{"compound": "Nb₂SSeTe₂", "space_group": "P3m1, No. 156", "method": "r2SCAN+rVV10", "DOS within ~0.2 eV of EF [states/eV per atom]": 1.088}